Pd$_2$AuZn$_3$ (#123), neutral Au$_{Pd}$, 24-atom cell by r2SCAN => electronic DOS in a window of about ±0.4 eV centered on the Fermi energy 0.295 states/eV per atom
MgZrPdAg (#216) by EAM (force field) => G$_{VRH}$ 29.32 GPa, isotropic Young's modulus in the Voigt–Reuss–Hill (VRH) scheme 81.38 GPa, elastic stiffness constant C$_{11}$ 130.8 GPa, elastic stiffness constant C$_{12}$ 115.5 GPa, elastic stiffness constant C$_{44}$ 65.46 GPa, Voigt-Reuss-Hill Poisson ratio ν$_{VRH}$ 0.388